First-principles data

DFT-PBEsol predicts that AlNiIrMn (space group Pmmm) has a V/N of 12.8 Å3/atom.